Within r²SCAN, Sn on Hf's site next to interstitial Li in monoclinic HfO2 in P21/c (charge +1, atom: O with 1 Li at 2.02 Å, 1 Sn at 2.15 Å and 3 Hf at 2.25 to 2.37 Å, 2.0 Å from the defect) is found to have a ground-state partial charge on oxygen from Bader analysis of -1.37 e and a change in O Bader charge relative to the perfect crystal of -0.02 e.